{"formula": "silica (SiO2)", "sg": "#92", "case": "at 5 GPa", "xc": "r2SCAN", "remark": "doubtful: it includes the strain energy of another functional's geometry", "enthalpy with the P6222 phase taken as zero [meV atom⁻¹]": -17.89}